r2SCAN meta-GGA run on bcc niobium finished: electronic density of states near the Fermi level (within about 0.2 eV) = 1.472 states/eV per atom, average band velocity magnitude at EF = 5.794 10⁵ m/s
MACE-MPA-0 (machine-learned potential) run on InScO3 (Imma) finished: mean atomic volume = 12.7 Å³/atom
DFT (PBEsol) run on magnesium tantalate (MgTa2O6) (C2/m) finished: ΘD (elastic) = 373.3 K
HSE06 hybrid DFT run on HgSnAs2 (I-42d) finished: E_form = -0.08 eV atom⁻¹
DFT (PBEsol) run on PtRhB2 (I-4m2), at 4.5 GPa finished: lowest zone-center optical phonon frequency (negative if imaginary) = 118.0 cm⁻¹
HISS run on InGaB2As4 (Amm2) finished: mean atomic volume = 18.8 Å³/atom
GFN1-xTB (tight binding) run on GeSi11C2 (R3m), -1.6% uniaxial strain along [0001] finished: electronic density of states near the Fermi level (within about 0.4 eV) = 0.117 states/eV per atom
PET-OMat-S+D3(BJ) (machine-learned potential) run on MgZnS2 (P3m1), +2.4% biaxial strain in the (0001) plane finished: total energy per atom referenced to zero strain = 8.092 meV/atom, mean in-plane stress σ∥ (positive = tensile) = 2.534 GPa